short-circuited Ru(0001)/Pca2_1-Hf0.5Zr0.5O2(111)/Ru(0001) heterostructure, 6 cation planes thick, ordered alloy, hcp Ru strained to fit the film, abrupt single-domain model, polarization counted from cubic fluorite, with Al in place of all the outermost cations and 1/2 O removed for each outermost cation at its top interface, polarized toward the top interface / LDA on r2SCAN+rVV10 geometries (remark: not checked against measurements) / shift of the top interface's electron barrier from the stoichiometric interface's -0.20 eV
parallel-plate capacitor of wurtzite-type Al0.67Sc0.33N(0001) with both Al(111) plates grounded, 8 cation planes thick, ordered alloy with zigzag chains of the rarer cation, fcc Al strained to fit the film, abrupt single-domain model, with 1 N removed and 1 O added for each outermost cation at its top interface, polarized away from the top interface / PBEsol on r2SCAN+rVV10 geometries (remark: not checked against measurements; an electrode reconstructed in the reference capacitor) / shift of the top interface's electron barrier from the stoichiometric interface's -0.34 eV